Calculated properties

At the DFT-LDA level, B1 FLi shows a cell length a of 3.902 Å, a calculated density of 2.899 g cm⁻³, an average nearest-neighbour interatomic distance of 1.951 Å and a shortest nearest-neighbor distance of 1.951 Å. In the lab, it shows a = 4.027 Å (single crystal, from 2d spacing of (200) planes) and a density of 2.64 g/cm³ (NaCl type).
According to r2SCAN meta-GGA, tetragonal SbSe3(100) (space group #123) (5.8 Å film) has an E_vac − EF of 5.59 eV.
According to DFT (PBEsol), rhombohedral ordered Cd0.5Zn0.5Se(11-20) (space group #160) (8.3 Å film) has an ionization energy of 5.73 eV.
At the PET-OMat-S (machine-learned potential) level, orthorhombic TaTi(010) (space group #65) (13.7 Å film) shows an E_surf of 1.81 J/m^2.
At the DFT (PBEsol) level, a neutral germanium-on-tin antisite defect (site 4 of 4) in monoclinic GeSeSn4Te4 (space group #8) (30-atom cell, from the pure elements) shows a defect formation enthalpy ΔHf of 0.46 eV.
According to DFT-LDA, monoclinic Mo2Nb2S3Se2Te3 (space group #6) has a calculated E_gap of 0.00 eV.
According to HSE06@PBE, orthorhombic GaIn2P3 (space group #44) has a calculated lowest direct bandgap of 1.785 eV.
At the r2SCAN meta-GGA level, neutral interstitial lithium in monoclinic Cd5S2SeTe2 (space group #8) (30-atom cell) (remark: doubtful: the moment doesn't fit the electron count, so bands are partly filled on this k-mesh) shows a net spin magnetisation per cell of 0.555 Bohr magnetons and a maximum atom-resolved spin moment of 0.029 Bohr magnetons.